Computed values

Crystal & Case & Method & Remark & Isotropic ¹⁴N hyperfine coupling a [MHz] & Axial ¹⁴N hyperfine coupling b (A∥ = a + 2b) [MHz] \\
\hline
β-Si3N4 & B_Si, charge 0, spin 1/2, about Cs symmetry, nucleus: N with 1 B at 1.74 Å and 2 Si at 1.81 Å, with the most spin & r2SCAN on HSE06 geometries & in a test radical the isotropic part was over 25% off the all-electron value & 49.1 & 34.2 \\